{"compound": "Si-I", "system": "complex of a vacancy and an interstitial H atom, lowest formation energy configuration for each q", "method": "DFT (r2SCAN)", "lowest principal value of the elastic dipole (positive if it expands the crystal) (charge 0) [eV]": -16.5, "middle principal value of the elastic dipole (positive if it expands the crystal) (charge 0) [eV]": -1.6, "highest principal value of the elastic dipole (positive if it expands the crystal) (charge 0) [eV]": 3.5}
{"compound": "polar orthorhombic (Pca21) Hf0.5Zr0.5O2 with Mg on 6.25% of the cation sites and compensating vacancies on 3.12% of the O sites", "system": "(001) film at +2% biaxial strain, one quasi-random Hf15Zr15Mg2O62 cell", "method": "DFT (LDA)", "remark": "not checked against measurements", "mean static permittivity (at fixed strain)": 24.6, "static permittivity normal to the film (at fixed strain)": 25.9, "mean optical permittivity": 5.16, "static permittivity along the long axis a (at fixed strain)": 21.1, "static permittivity along b (at fixed strain)": 26.7, "static permittivity along the polar axis c (at fixed strain)": 25.9}
{"compound": "the gas-phase dissociative ionization e⁻ + NbO(OH)2 → NbO(OH) + OH⁺ + 2 e⁻", "method": "ωB97M-V//ωB97X-D3(BJ)", "remark": "not checked against measurements", "thermochemical threshold energy at 0 K [eV]": 18.31}
{"compound": "Ta2C", "space_group": "P-3m1, No. 164", "system": "Cu atom occupying a Ta lattice site", "method": "DFT (r2SCAN)", "remark": "not checked against measurements", "solution energy (against bulk Cu and bulk Ta) [eV]": 3.47}
{"compound": "the gas-phase dissociative ionization e⁻ + Si(SiH3)Cl3 → Si(SiH3)Cl2 + Cl⁺ + 2 e⁻", "method": "ωB97M-V//ωB97X-D3(BJ)", "remark": "not checked against measurements", "thermochemical threshold energy at 0 K [eV]": 17.64}
{"compound": "adsorbate-free Cu2O(111)", "system": "ordered monolayer of the thiol C2H6S (R-SH → RS* + H*, R = ethyl, H* on a surface anion), 4.84 molecules per square nanometre, with 3 in the computational cell", "method": "optB88-vdW on rev-vdW-DF2 geometries", "remark": "this kind of calculation missed its lab check; such changes were mostly too negative; a non-stoichiometric surface may be more stable; the molecules pull a cation off the surface, and may etch it", "change in work function on coating (the step in the vacuum level, with no band bending) [eV]": -1.49}
{"compound": "InGaZnO4 in the amorphous phase", "system": "O atom (of a hydroxyl; neighbours Zn at 1.99 Å (which has 4 O), Zn at 2.00 Å (4 O), In at 2.32 Å (4 O); H at 0.972 Å; 0.97 Å from the defect) at interstitial H (charge -1; as a hydroxyl; nearest metals Zn at 2.3 Å, Zn at 2.5 Å, Zn at 2.6 Å, In at 2.7 Å and Ga at 3.3 Å)", "method": "r2SCAN ΔSCF", "remark": "a learned potential made the glass; it may ionize in a larger cell; metals trap two of the electrons, and in HSE06 such forms are almost never as stable as charge +1; without the cell's charged background, about 0.2 eV higher per unit of positive charge", "core-level O 1s binding-energy shift (relative to its element's mean in the defect-free film) [eV]": 0.99}
{"compound": "hexagonal La2O3", "system": "interstitial F atom, lowest-energy structure on the migration pathway", "method": "DFT (PBEsol)", "remark": "not checked against measurements", "relaxation volume (charge -1, Fermi level at the valence band top) [Å³]": 4.4, "relaxation volume (charge -1, Fermi level at the conduction band bottom) [Å³]": 4.0}